Compound; System; Method; Remark; Core-level O 1s binding-energy shift (relative to its element's mean in the defect-free film) [eV]
amorphous In-Ga-Zn oxide (In:Ga:Zn = 1:3:6); "O atom (of a hydroxyl; neighbours Ga at 1.87 Å (which has 4 O), Zn at 2.00 Å (4 O); H at 1.001 Å; 1.0 Å from the defect) at interstitial H (charge -1; as a hydroxyl; nearest metals Ga at 2.5 Å, Zn at 2.5 Å, In at 3.0 Å, In at 3.0 Å and Ga at 3.0 Å)"; LAK ΔSCF on r²SCAN geometries; "a learned potential made the glass; it may ionize in a larger cell; metals trap two of the electrons, and in HSE06 such forms are almost never as stable as charge +1; without the cell's charged background, about 0.2 eV higher per unit of positive charge"; 0.86